Q: What does ωB97M-V//PBE0-D3(BJ) give for the gas-phase reaction [Ga(OMe)3]2 → 2 Ga(OMe)3 (remark: not checked against measurements)?
A: The dissociation enthalpy at 298 K is 206.2 kJ/mol, the Gibbs energy of reaction at 298 K and 1 bar is 146 kJ/mol, the Gibbs energy of reaction at 500 K and 1 bar is 105 kJ/mol and the Gibbs energy of reaction at 700 K and 1 bar is 65 kJ/mol.

Q: What does r²SCAN give for C on Si's site next to interstitial H in 4H-SiC (P63mc) (on the quasi-cubic site of Si, net spin 1 μB at charge 0 and 0 μB at charge -1) (remark: such energies were too low in their lab check)?
A: The vertical photoionization energy (electron release from charge -1) is 1.13 eV and the vertical emission energy if radiative (hole capture at charge -1) is 1.48 eV.

Task: estimate the r2SCAN-D4//ωB97X-D3(BJ) result for the pre-reaction complex of the gas-phase ligand exchange InCl3 + SiH2Cl2 → InHCl2 + SiHCl3 (2S+1 = 1) (remark: not checked against measurements).
Answer: enthalpy at 298 K relative to the separated reactants -33.9 kJ/mol

Q: What does PBE0-D3(BJ)/SMD//B3LYP-D4 with no outer waters and a literature proton hydration energy give for the loss of H⁺ from the neutral complex [TiO(HPO4)(H2O)4] to give [Ti(HPO4)(OH)3(H2O)2]⁻ in water (ligand, in any protonation state: phosphate) (remark: the same calculation in ωB97M-V/SMD missed its lab check; the method's mean absolute error on like measurements is 4.1 log units)?
A: The pKa at 25 °C is 0.7.

Q: What does HSE06 on r2SCAN geometries give for an In atom (bonded to 5 O at 2.11 to 2.18 Å) in amorphous In-Ga-Zn oxide (In:Ga:Zn = 2:2:1) (defect-free, quenched sample 2) (remark: such values missed their lab check, which had only other elements; a learned potential made the glass)?
A: The quadrupole coupling C_Q of ¹¹⁵In is 137 MHz.

Task: estimate the LDA result for polar o-HfO2 with 3.12% of the cations replaced by Ca and 1.56% of the O sites left vacant as compensation ((111) epitaxial film, biaxial strain of +1%, alloy modelled by one Hf31CaO63 SQS, spatially uniform switching by oxygen transit through the metal planes, via Pbcm) (remark: not checked against measurements).
Answer: switching barrier 167.3 meV per formula unit, energy of the reversed state relative to the start, with the dopants left in place -0.4 meV per formula unit and spontaneous polarization (half the charge switched along c) 67.2 μC/cm²

Q: What does r2SCAN+rVV10 give for initially bare Pt(110), after adsorbing 2.3 Cl per nm² (0.87 nm² cell) (remark: its electronic state is in doubt; r2SCAN+rVV10's magnetism here may be an artefact; this method missed its lab check on level shifts)?
A: The work function is 5.61 eV and the change in work function from the unmodified surface is 0.27 eV.

Task: estimate the LAK on r2SCAN geometries result for bulk InAs (F-43m) in which 1.56% of the arsenic sites are occupied by germanium (impurity density 2.8×10²⁰ cm⁻³) (neutral dopants in a periodic supercell, lattice constants fixed at the undoped r2SCAN+rVV10 values, without SOC) (remark: the same calculation in HSE06 missed its lab check).
Answer: rise of the absorption edge (undoped host with as many holes in rigid bands) 0.239 eV, optical effective mass (undoped host with as many holes in rigid bands) 0.482 m_e and unscreened plasma energy (undoped host with as many holes in rigid bands) 0.891 eV

Task: estimate the RPBE-D3//r2SCAN+rVV10 result for SiMe2Cl2 adsorbed on Si(100)-(2×1), with one Cl on each dimer atom (associative (non-dissociative) adsorption at 0.85 nm⁻²) (remark: not checked against measurements).
Answer: adsorption energy (negative if bound) -0.29 eV

Task: estimate the r²SCAN result for 1/6[11-2](111) slip in Ir (Fm-3m) (slip on the plane next to an existing intrinsic fault, twin nucleation) (remark: not checked against measurements).
Answer: unstable stacking fault energy (relaxed only along the normal, relative to the perfect crystal) 988 mJ/m², fraction of the slip at the energy's maximum (relaxed only along the normal) 0.5, greatest restoring stress (relaxed only along the normal) 11.34 GPa and fault energy after the whole slip (relaxed only along the normal, relative to the perfect crystal) 409 mJ/m²

Task: estimate the LDA on r2SCAN geometries result for the (111) ISF in CdTe (F-43m) (2% in-plane biaxial tension (strain)) (remark: not checked against measurements).
Answer: fault energy 17.9 mJ/m²

Q: What does r²SCAN give for YRh3 (P6_3/mmc) (DFT-r2SCAN optimised crystal structure)?
A: The product ρλ of resistivity and mean free path (constant mean free path, along a) is 11.8 ×10⁻¹⁶ Ω m², the product ρλ of resistivity and mean free path (constant mean free path, along c) is 15.5 ×10⁻¹⁶ Ω m² and the product ρλ of resistivity and mean free path (constant mean free path, from the conductivity's mean over directions) is 12.8 ×10⁻¹⁶ Ω m².

Task: estimate the r2SCAN on PBEsol geometries result for randomly placed Ti atoms on Si sites in TiSi2 (Fddd) (2.9 per 100 lattice sites, or 4% of the Si sites).
Answer: rough share of the projected density of states at the Fermi level (on Ti) 86 % and rough share of the projected density of states at the Fermi level (on Si) 14 %

Task: estimate the harmonic transition-state theory on optB88-vdW//rev-vdW-DF2 result for the surface reaction CH3C(C)CHCCH3(ads) + O(ads) → CH3C(C)CHCCH2(ads) + OH(ads) on Ru(0001) (remark: the same calculation in rev-vdW-DF2 missed its lab check on barriers).
Answer: log10 of the forward rate constant in s⁻¹ (200 °C, per site at unit coverages) -1.0, log10 of the forward rate constant in s⁻¹ (300 °C, per site at unit coverages) 1.5, log10 of the forward rate constant in s⁻¹ (400 °C, per site at unit coverages) 3.2 and log10 of the backward rate constant in s⁻¹ (300 °C, per site at unit coverages) 5.1

Task: estimate the LAK on r2SCAN geometries result for a Zn atom (bonded to 5 O; 2.32 Å from the defect) at interstitial H (charge -1; as H on metal; nearest metals Ga at 1.6 Å, Zn at 2.3 Å, Zn at 2.5 Å, In at 3.1 Å and Ga at 3.1 Å) in amorphous InGaZnO4 cooled from the melt at 270 K/ps (remark: such values missed their lab check; a learned potential made the glass; usually not the lowest form at this charge; the sign means little, as η is near 1).
Answer: quadrupole coupling C_Q of ⁶⁷Zn 24.4 MHz

Task: estimate the rev-vdW-DF2 result for cobalt adatom on a free-standing trigonal-prismatic (2H) WS2 monolayer.
Answer: most stable charge with Fermi level in mid gap 0.00 e